First-principles data

| crystal | space group | method | remark | excess enthalpy over a mechanical mixture of R$\bar{3}$ BaSbO$_{3}$ and R$\bar{3}$ BaAsO$_{3}$ [meV/atom] |
|---|---|---|---|---|
| Ba$_{2}$SbAsO$_{6}$ | Fm$\bar{3}$m | MACE-MPA-0+D3(BJ) (machine-learned potential) | doubtful: the cell and its end members may not have kept one structure | 13.20 |